First-principles data

1. HfZrS4 (space group P2/m), sheet, 1 layer: PBE+D3(BJ) average nearest-neighbor distance ⟨d_NN⟩ 2.544 Å, thickness between the outermost atoms 2.919 Å, a-axis lattice constant 3.629 Å, b-axis lattice constant 6.283 Å
2. Na2PS3(110) (space group C2/m), 16.7 Å film: PBEsol average nearest-neighbor distance ⟨d_NN⟩ 2.291 Å, separation of the film's two opposite outermost atomic planes 15.45 Å, separation of the closest pair of atoms 2.014 Å
3. GeNiSi, film, in (110) orientation,, about 8 Å thick, with V for the outermost Si: PBEsol average nearest-neighbor distance ⟨d_NN⟩ 2.336 Å, thickness between the outermost atoms 6.093 Å, distance from a substituted site to the nearest host atom in the film 2.427 Å
4. VNbS4(010) (space group Cmmm), 16.6 Å film: PBEsol average nearest-neighbor distance ⟨d_NN⟩ 2.303 Å, separation of the film's two opposite outermost atomic planes 16.18 Å, separation of the closest pair of atoms 2.171 Å
5. Ga8TeSe3S4, two-dimensional crystal: LDA average nearest-neighbor distance ⟨d_NN⟩ 2.397 Å, thickness between the outermost atoms 4.918 Å, a-axis lattice constant 7.335 Å, Se–neighbour distance averaged over the 3 closest atoms 2.423 Å, Te–neighbour distance averaged over the 3 closest atoms 2.581 Å
6. NiAs-type nickel bismuthide(10-10), 3.6 Å film: PBEsol average nearest-neighbor distance ⟨d_NN⟩ 2.611 Å, separation of the film's two opposite outermost atomic planes 2.072 Å, separation of the closest pair of atoms 2.585 Å
7. CrMnB8(100) (space group C2/m), 5.4 Å film: PBE average nearest-neighbor distance ⟨d_NN⟩ 1.759 Å, separation of the film's two opposite outermost atomic planes 4.481 Å, separation of the closest pair of atoms 1.614 Å
8. Zr2Zn (space group I4/mmm), (100) surface, 4.9 Å film: PBE average nearest-neighbor distance ⟨d_NN⟩ 2.934 Å, separation of the film's two opposite outermost atomic planes 3.500 Å, separation of the closest pair of atoms 2.932 Å